Computed values

Compound	Symmetry	Case	Theory	Remark	Result
neutral complex [Cu(SO<sub>3</sub>)(H<sub>2</sub>O)<sub>3</sub>] in water	-	square pyramidal, doublet, ligand bound by 2 O; ligand, in any protonation state: sulfite	ωB97M-V/SMD//B3LYP-D4 with no outer waters	-	highest occupied molecular orbital (HOMO) energy -9.067 eV; LUMO energy (may be a diffuse state) -0.619 eV; implicit solvation energy -233.8 kJ/mol; dipole moment μ 19.38 D
wurtzite GaN	P6<sub>3</sub>mc	Ga-site Sc complexed with a missing N atom, spin-polarized, total moment 0 μB at charge state +1 and 1 μB at charge state 0	r2SCAN	the carrier changes its orbital on the way; such barriers missed their lab check, and real ones can be far lower	classical electron trapping barrier from configuration-coordinate potential energy curves, defect charge +1 before capture 0.04 eV; nonradiative electron capture barrier in the Marcus approximation, charge state +1 before capture 0.03 eV; classical hole capture barrier at charge 0 from the configuration coordinate diagram 0.99 eV; Marcus barrier for valence-band hole capture by the 0 charge state 0.88 eV
Ru growth on Ru(0001) by thermal ALD with sequential pulses of Ru(DMPD)(EtCp) (DER) and CH<sub>3</sub>OH	-	doses: 10 Pa for 2 s then 100 Pa for 10 s, with 5 s purges, dmpd: 2,4-dimethylpentadienyl	a mean-field microkinetic model on rev-vdW-DF2 (worse than guessing on published processes)	this model missed its lab check; the model has no sink for the precursor's carbon, so any that stays limits growth; no growth of Ru, with solid C favoured; that may be false, as this functional puts deposition too far uphill	net areal density of Ru atoms added per cycle at 100 °C 0.00 atoms/nm²; net areal density of Ru atoms added per cycle at 200 °C 0.00 atoms/nm²; net areal density of Ru atoms added per cycle at 300 °C 0.00 atoms/nm²; net areal density of Ru atoms added per cycle at 400 °C 0.00 atoms/nm²
SiCl<sub>3</sub>I adsorbate on Si-terminated RhSi(011) with the MnP structure (lattice axes b < a < c)	-	-	rev-vdW-DF2	this method missed its lab check	adsorption energy (negative values indicate binding) -0.68 eV; E<sub>form</sub> using HCl, SiH<sub>4</sub>, HI and H<sub>2</sub> gases as references -3.68 eV
clean Si(100)-p(2×2) surface with asymmetric dimers	-	I atom (in H2ISi; bonded to Si, and to Si of the surface) of reacted SiH2I2 (split into H2ISi (on Si) and I (on Si)), surface concentration Γ = 0.85 nm⁻²	HSE06 ΔSCF on r2SCAN+rVV10 geometries	not checked against measurements; other products may be lower	chemical shift ΔE<sub>b</sub> of the iodine 3d5/2 binding energy relative to iodine bonded to silicon in SiH<sub>2</sub>I<sub>2</sub> vapour -0.84 eV
Cu	Fm-3m	random distribution of P on the Cu sublattice, 5.8 defects per 100 lattice sites	PBEsol	-	minimum P–P nearest-neighbor distance 2.91 Å; d<sub>min</sub>(P–Cu) 2.32 Å; minimum Cu–Cu nearest-neighbor distance 2.45 Å
ordered Hf<sub>0.5</sub>Zr<sub>0.5</sub>O<sub>2</sub>	Pc	interstitial Mg (Mg<sub>i</sub>) diffusion, an ordered alloy, path: the lowest for long-range travel along one line, charge +2	r2SCAN	a rival form or path lies close; not checked against measurements	lowest principal value of the migration dipole tensor, P<sub>saddle</sub> − ⟨P<sub>ground</sub>⟩ with the ground state averaged over its orientations (positive when it dilates the lattice) -13.4 eV; ΔP<sub>2</sub> (ΔP<sub>1</sub> ≤ ΔP<sub>2</sub> ≤ ΔP<sub>3</sub>), principal values of the saddle-point elastic dipole minus the orientation-averaged ground-state dipole, positive = expansive -1.7 eV; max. principal value of the migration dipole tensor, transition state minus orientational average of the ground state (> 0 for expansion) 8.2 eV
4H-SiC	-	Si-site In, energetically preferred configuration in each charge state	DD-r2SCAN	not checked against measurements	lowest principal elastic dipole moment at charge -1 and E<sub>F</sub> = E<sub>v</sub> (positive sign: defect expands the lattice) 14.3 eV; middle principal elastic dipole moment at charge -1, Fermi level at VBM (sign convention: positive expands the crystal) 14.3 eV; largest principal value of the elastic dipole tensor in charge state -1 with the Fermi level at the VBM (positive for lattice expansion) 18.4 eV
dissociative ionization of gaseous Ni(CO)<sub>3</sub>(OH<sub>2</sub>) to Ni(CO)<sub>3</sub>⁺ + H<sub>2</sub>O + 2e⁻ by electron impact	-	-	B2GP-PLYP-D3(BJ)//ωB97X-D3(BJ)	not checked against measurements; the double hybrid and the other functionals disagree	0 K thermochemical threshold energy 9.99 eV
amorphous InGaZnO4	-	In atom (neighbours O at 2.12, 2.14, 2.19, 2.20, 2.22 and 2.33 Å; nearest metal In at 3.16 Å; 4.0 Å from the defect) at an O vacancy (charge +1; the missing O was bonded to 2 Ga and 1 Zn; nearest metals Ga at 1.8 Å, Ga at 1.8 Å, Zn at 2.4 Å, Ga at 3.9 Å and In at 3.9 Å)	HSE06 on r2SCAN geometries	not checked against measurements; a learned potential made the glass; this method's Ga and In couplings were 30 to 70% too small in two measured radicals; the isotropic part lacks core polarization; this form is never the stable one in HSE06	a<sub>iso</sub>(¹¹⁵In) -12.0 MHz; smallest-magnitude eigenvalue of the In-115 hyperfine matrix -11.0 MHz; principal hyperfine parameter A<sub>ii</sub> of ¹¹⁵In (second largest in magnitude) -12.4 MHz; ¹¹⁵In HFCC (largest-magnitude principal component) -12.5 MHz
fragmentation Ta(NH<sub>2</sub>)F<sub>3</sub>(a) → TaF<sub>3</sub>(a) + NH<sub>2</sub>(a) on (10-11)-oriented ε-TaN with nitrogen termination	-	-	harmonic transition-state theory on r2SCAN+rVV10//rev-vdW-DF2	the same calculation in rev-vdW-DF2 missed its lab check on barriers	log10 of the rate constant of the forward reaction in s⁻¹ at 200 °C 5.6; log10 of the rate constant of the forward reaction in s⁻¹ at 300 °C 7.0; log10 of the rate constant of the forward reaction in s⁻¹ at 400 °C 7.9; log10 of the reverse rate coefficient in s⁻¹ per surface site at 300 °C, for unit coverages of the reacting species 4.0
the gas-phase dissociation RuH2(PF3)2 → RuH2(PF3) + PF3	-	-	ωB97M-V//ωB97X-D3(BJ)	not checked against measurements	bond cleavage energy at 0 K 1.62 eV
NiAl	Pm-3m	free-standing 1.29 nm thick (100) film, 9 atomic layers, both faces Al-terminated, with 6.1 N atoms/nm² adsorbed in an ordered layer on the top face	PBEsol on rescaled r2SCAN geometries	not checked against measurements	nitrogen adsorption energy ΔE<sub>ads</sub> per adatom (referenced to ½ N<sub>2</sub>, negative if favorable, without zero-point correction) -1.24 eV
HfO2	Pca21	Lu on Hf's site, net spin 2 μB at charge +1 and 1 μB at charge 0	r2SCAN	the same atoms are lower as another defect; one charge would lose its carrier to a band; the host itself traps this carrier about as well; this method missed its lab check	(1+/0) charge transition level above the VBM -0.07 eV; (1+/0) charge transition level below the CBM 5.01 eV
C54 TiSi2(001) / 4 atomic planes of hcp Ru(0001) / C54 TiSi2(001) junction	-	listed from the bottom up, matched at 1:3:1 surface cells, strained by up to 1.4%, close-packed rows parallel, with a the shortest axis and c the longest	PBEsol	the same calculation in r2SCAN missed its lab check; an idealized interface	W<sub>adh</sub> between Ru and the upper TiSi<sub>2</sub> slab 5.16 J/m^2
a-In–Ga–Zn–O with cation ratio In:Ga:Zn = 4:2:3	-	O atom (bonded to 2 In and 2 Zn; 3.18 Å from the defect) at an O vacancy holding one H (charge -1; as H on metal; the missing O was bonded to 2 In and 2 Ga; nearest metals In at 1.5 Å, Zn at 1.7 Å, In at 2.3 Å, Ga at 2.8 Å and Ga at 3.7 Å)	LAK on r2SCAN geometries	such values missed their lab check; a learned potential made the glass; metals trap two of the electrons, and in HSE06 such forms are almost never as stable as charge +1	nuclear quadrupole coupling constant C_Q of ¹⁷O 1.04 MHz
amorphous indium zinc oxide with an atomic In:Zn ratio of 1:1	-	O atom (bonded to 2 In and 2 Zn at 1.91 to 2.20 Å), defect-free, melt-quenched sample 1	LAK on r2SCAN geometries	such values missed their lab check; a learned potential made the glass	nuclear quadrupole coupling constant C_Q of ¹⁷O -2.16 MHz
SiO<sub>2</sub>(101) (α-cristobalite, 4.9 Si-H/nm²)	-	reaction Si-H* + MoCl5 → Si-Cl* + MoHCl4, in-plane cell area 1.63 nm², pressure of the gas 10 Pa	transition-state theory on HSE06-D3(BJ)//r2SCAN+rVV10	r2SCAN+rVV10 missed its lab check on sticking probabilities	log10 of the site-normalized net reaction rate in s⁻¹ at 150 °C, with competing channels neglected -3.3; log10 of the site-normalized net reaction rate in s⁻¹ at 250 °C, with competing channels neglected -2.8; log10 of the site-normalized net reaction rate in s⁻¹ at 350 °C, with competing channels neglected -2.5; log10 of the site-normalized net reaction rate in s⁻¹ at 450 °C, with competing channels neglected -2.3
monoclinic (P21/c) Hf0.5Zr0.5O2 with Sr on 3.12% of the cation sites and compensating vacancies on 1.56% of the O sites	-	clamped to the polar phase's (111) plane at +3% biaxial strain, in its own lowest orientation, one quasi-random Zr16Hf15SrO63 cell	r2SCAN+rVV10	-	calculated density 7.926 g/cm^3; effective polar optical phonon frequency 331 1/cm
InAs (F-43m) at 6.25% S occupancy of the As site (1.1×10²¹ S atoms per cm³)	-	neutral dopants in a periodic supercell, lattice constants fixed at the undoped r2SCAN+rVV10 values, without SOC	TASK on r2SCAN geometries	the same calculation in HSE06 missed its lab check	shift of the absorption onset to higher energy on filling the rigid bands of the undoped host with as many electrons 1.528 eV; m*<sub>opt</sub> (undoped host, rigid bands, same electron concentration) 0.272 m₀; unscreened Drude plasma frequency of the pure host with equivalent rigid-band electron doping 2.37 eV
aqueous cleavage of the Ge-O bond of Ge(GeH3)3-OH (a cluster model of germanium) by H2O2 (keeping its O-O bond)	-	3 additional explicit H₂O, etchant at 1 mol L⁻¹, alternative pathway (direct, no adduct) rather than the lowest found	PBE0-D3(BJ)/SMD//B3LYP-D4	this method missed its lab check	effective activation Gibbs energy at 25 °C (maximum rise above the lowest preceding minimum, reactants included) 104.7 kJ/mol
monoclinic ZrO<sub>2</sub>	-	oxygen divacancy, charge +1, spin 1/2, on the O site with 4 Zr at a mean 2.21 Å and the O site with 3 Zr at a mean 2.09 Å, about C1 symmetry, nucleus: Zr with 5 O at 2.03 to 2.23 Å, 3.47 Å from the atom with the most spin	PBEsol on HSE06 geometries	hardly checked against measurements for such a metal; the orbital term is left out, and may be large; the isotropic part lacks core polarization	axial hyperfine parameter b of ⁹¹Zr (defined by A∥ = a + 2b) -10.7 MHz
a-In–Ga–Zn–O with cation ratio In:Ga:Zn = 3:1:2	-	Zn atom (bonded to 4 O; 2.83 Å from the defect) at interstitial H (charge +1; as a hydroxyl; nearest metals Zn at 2.2 Å, Ga at 2.5 Å, Ga at 2.8 Å, Zn at 2.8 Å and In at 3.0 Å)	r2SCAN	such values missed their lab check; a learned potential made the glass	⁶⁷Zn quadrupolar coupling constant C_Q 16.0 MHz; quadrupolar asymmetry 0.70
regular C-C bond near the SiO<sub>2</sub>/4H-SiC interface (polar faces, model 4)	-	1.1 Å into the 4H-SiC from interface 1, the Si face, (0001), of 4H-SiC against SiO2, total charge 0, reaction: C-C + H2 → C-H + H-C	r2SCAN + harmonic transition-state theory	one path at one site in one model; only H's modes are counted; no tunnelling; not checked against measurements	forward H/D kinetic isotope effect at 125 °C 1.5; forward H/D kinetic isotope effect at 400 °C 1.6; hydrogen/deuterium rate ratio of the back reaction at 125 °C 5.9; hydrogen/deuterium rate ratio of the back reaction at 400 °C 2.7